DFT (LDA) run on Sc3Ni2Zn (P4/mmm) finished: density of states within about 0.4 eV of the Fermi level = 0.747 states/eV per atom
DFT (LDA) run on CaMgFe4O6 (C2/m) finished: density of states within about 0.4 eV of the Fermi level = 0.538 states/eV per atom, spin polarisation near the Fermi level = -88.77 %, largest spin moment on one atom = 3.376 μB
DFT-PBEsol run on Sr2CaPt3Si6 (C2/m) finished: density of states within about 0.4 eV of the Fermi level = 0.321 states/eV per atom
DFT-r2SCAN run on LaAg2In2 (Fmmm) finished: density of states within about 0.4 eV of the Fermi level = 0.579 states/eV per atom, highest zone-centre vibration of the computed cell = 184.2 cm⁻¹
DFT-HSE06 run on In4NAs3 (Pmm2) finished: density of states within about 0.4 eV of the Fermi level = 0.027 states/eV per atom
HISS run on Ga4Al2SbAs5 (C2) finished: density of states within about 0.4 eV of the Fermi level = 0.271 states/eV per atom
DFT-PBEsol run on La3GdY4Bi4 (C2/m) finished: density of states within about 0.4 eV of the Fermi level = 0.998 states/eV per atom, spin polarisation near the Fermi level = -7.47 %, shear modulus (Hill average) = 35.28 GPa, Young's modulus (Hill average) = 87.99 GPa, highest zone-centre vibration of the computed cell = 141.3 cm⁻¹, largest spin moment on one atom = 7.237 μB
DFT-PBEsol run on cubic Nb3Sn finished: density of states within about 0.4 eV of the Fermi level = 1.181 states/eV per atom, highest zone-centre vibration of the computed cell = 205.6 cm⁻¹